[HSE06 hybrid DFT] LaIrAs2 in R-3m: calculated E_gap (HOMO-LUMO) = 0.037 eV
[r2SCAN0] CuN3C3H4Cl in P-1, neutral Cu-on-C antisite (site 1 of 3), 24-atom cell: calculated E_gap (HOMO-LUMO) = 2.499 eV, net magnetic moment of the simulation cell (spin only) = 1 μ_B, maximum atom-resolved spin moment = 0.540 μ_B
[HSE06 hybrid DFT] stannite Cu2HgSnSe4 in I-42m, Re substituting for Sn, 1 in 4 (remark: doubtful: the moment doesn't fit the electron count, so bands are partly filled on this k-mesh): calculated E_gap (HOMO-LUMO) = 0.000 eV, net magnetic moment of the simulation cell (spin only) = 1.25 μ_B, maximum atom-resolved spin moment = 0.775 μ_B
[PBE0] zircon LuVO4, Pd_V, 1 out of 6: calculated E_gap (HOMO-LUMO) = 2.755 eV, net magnetic moment of the simulation cell (spin only) = 1 μ_B, maximum atom-resolved spin moment = 0.282 μ_B